Crystal	Space group	Theory	Remark	ΔH_mix relative to CuBiO₃ (R3̄c) and KBiO₃ (R3̄c) [meV atom⁻¹]
KCuBi2O6	R32	r²SCAN	doubtful: it includes the strain energy of another functional's geometry	81.25